First-principles data

According to r2SCAN+rVV10, NaPaRb2Se4 (P2/m, No. 10) has a mean Bader basin volume (Rb) of 28.9 Å³, a mean Bader basin volume (Na) of 9.7 Å³, a mean Bader basin volume (Pa) of 20.5 Å³ and a mean Bader basin volume (Se) of 39.9 Å³.
According to r²SCAN, La4O11Rh4 (Pm, No. 6) has an elastic constant (C11) of 239 GPa, an elastic constant (C12) of 117 GPa, an elastic constant (C13) of 178 GPa, an elastic constant (C22) of 271 GPa, an elastic constant (C23) of 104 GPa and an elastic constant (C33) of 238 GPa.
At the r²SCAN level, MoZn6 (Fm-3m, No. 225) shows a bulk modulus of 109 GPa.
According to r²SCAN, Ag2CaF8Rh (P2/m, No. 10) has a site moments (Ag) of 0.24 μB and a site moments (Rh) of 0.17 μB.
According to r²SCAN, Mg3W2Al18 (Fd-3m) has a bulk modulus of 100 GPa.
At the r2SCAN+rVV10 shifted to the HSE06 gap level, C14H12Cl2N2 (P21/c) shows a refractive index at 589 nm (along a) of 1.76, a refractive index at 589 nm (along b) of 2.09 and a refractive index at 589 nm (perpendicular to the ab plane) of 2.38.
At the HSE06 level, Br5LiMnRb2 (Cmc21, No. 36) shows a computed band gap of 4.62 eV.
At the r2SCAN+rVV10 level, In3Te4 (R-3m, No. 166) shows an interband ε2 (3 eV) of 15 and an interband ε2 (5 eV) of 8.7.
According to r²SCAN, Ga2OSc4 (P21/m, No. 11) has an elastic constant (C46) of -7.6 GPa.
At the r²SCAN level, GaMg4Y5 (P4/mmm, No. 123) shows an elastic constant (C11) of 68.0 GPa, an elastic constant (C12) of 36.3 GPa, an elastic constant (C13) of 40.2 GPa, an elastic constant (C33) of 63.3 GPa, an elastic constant (C44) of 51.4 GPa and an elastic constant (C66) of 43.2 GPa.
According to r²SCAN, In11Sn (P6/mmm, No. 191) has a computed band gap of 0.00 eV.
At the r²SCAN level, Be2CeH8Li (P-3, No. 147) shows a net magnetic moment of 0.08 μB/atom.